Calculated properties

ordered Mg0.5Cd0.5S (R3m, #160), -0.75% biaxial strain parallel to (0001) | PBEsol on HSE06 bands + spin-orbit coupling | μn (directional avg., T = 300 K) 283.2 cm²/(V s) | electron mobility at 300 K averaged over directions in the strained plane 282.8 cm²/(V s) | μe at 300 K (⊥ strained plane) 284.0 cm²/(V s) | 300 K hole mobility μp, avg. over crystal directions 19.77 cm²/(V s) | mean μp within the strained plane at T = 300 K 26.89 cm²/(V s) | μh,⊥ (⊥ to strained plane, T = 300 K) 5.533 cm²/(V s)
ordered Mg0.5Cd0.5Se (P-4m2, #115) | PBEsol on HSE06 bands + spin-orbit coupling | μn (directional avg., T = 300 K) 379.7 cm²/(V s) | electron mobility in the ab plane at 300 K 384.7 cm²/(V s) | c-axis component of the electron mobility tensor at 300 K 369.8 cm²/(V s) | 300 K hole mobility μp, avg. over crystal directions 27.74 cm²/(V s) | hole mobility in the ab plane at 300 K 30.03 cm²/(V s) | c-axis hole mobility at 300 K 23.17 cm²/(V s)